Compound & Space group & Case & Method & Mass density [g/cc] & Average nearest-neighbor distance [Å] & Distance from tungsten to the closest atom in its first coordination shell [Å] & Maximum distance from W to its first-shell neighbors [Å] & ε_zz (z normal to the (001) plane) [%] & measured \\
\hline
W₂Zr & Fd-3m, cubic & biaxial ε_∥ = -3.6%, (001) plane & PBE & 14.07 & 2.767 & 2.609 & 2.713 & 3.900 & unstrained W2Zr (Cu2Mg type, Fd-3m): density = 14.31 g/cm³ \\